Computed values

CoAu3Cu2Sn6 [C2/m]
functional: r2SCAN
shortest nearest-neighbor distance: 2.538 Å

TiMo8 [C2/m]
functional: r2SCAN
shortest nearest-neighbor distance: 2.705 Å